First-principles data

* amorphous 74.4SiO₂·11.1P₂O₅·14.4ZrO₂: r2SCAN+rVV10 (remark: a learned potential made the glass; this method failed its lab check; its conductivities tend to be low) Allen-Feldman thermal conductivity at room temperature 0.781 W/(m·K), thermal diffusivity coefficient at room temperature 0.441 mm²/s
* amorphous 47ZnO·37SnO₂·16WO₃: r2SCAN (remark: a learned potential made the glass) static dielectric constant ε_0 15.367
* amorphous 40.4HfO₂·31.7TiO₂·18.6SiO₂·9.3Y₂O₃: r2SCAN+rVV10 (remark: a learned potential made the glass) density ρ 6.085 g/cm³, Young modulus 127.070 GPa, mean cation coordination number 5.861, average bond length d_avg 2.049 Å, energy of formation from the elements -3.507 eV/atom
* amorphous 45BaO·55TeO₂: r2SCAN+rVV10 (remark: a learned potential made the glass) density ρ 5.26 g/cm³